Crystal  Symmetry  System  Functional  Remark  Electron affinity χ [eV]
Cu2 Se3 Si1 (010) surface  Cc, no. 9  17.4 Å film  TASK  -  4.44
Hg1 O2 Zn1 (11-20) surface  R-3m, no. 166  6.4 Å film  GGA-PBEsol  -  4.38
rhombohedral NdOF  R-3m  (0001) surface, 6.5 Å film  r²SCAN  -  3.27
YHBrI  P63mc  sheet, 1 layer  r2SCAN+rVV10  doubtful  2.53
Cd1 Co2 F6 (11-20) surface  P-31m, no. 162  10.3 Å film  GGA-PBEsol  -  5.21
Bi1 F3 (0001) surface  P-3c1, no. 165  3.6 Å film  HSE  -  4.13
In2AlSb3  Imm2  (010) surface, 20.3 Å film  GGA-PBEsol  -  3.96
I5 Li2 Rb3 (010) surface  Immm, no. 71  9.1 Å film  GGA-PBEsol  -  2.03